DFT results

1. diamond cubic Si, bismuth-vacancy complex, charge -1, spin 1, about C3v symmetry, nucleus: Bi with 3 Si at 2.71 Å, part of the defect, 3.27 Å from the atom with the most spin: DD-PBE0 on HSE06 geometries (remark: rough, as it's sensitive to the k-mesh; the isotropic part lacks core polarization) isotropic ²⁰⁹Bi hyperfine coupling a 4.67 MHz, axial ²⁰⁹Bi hyperfine coupling b (A∥ = a + 2b) 4.53 MHz
2. monoclinic ZrO2 (space group P21/c), Bi on Zr's site, charge 0, spin 1/2, about C1 symmetry, nucleus: Bi with 7 O at 2.13 to 2.43 Å, part of the defect and with the most spin: HSE (remark: this charge is never the stable one; the isotropic part lacks core polarization) isotropic ²⁰⁹Bi hyperfine coupling a 29547 MHz, axial ²⁰⁹Bi hyperfine coupling b (A∥ = a + 2b) 24.9 MHz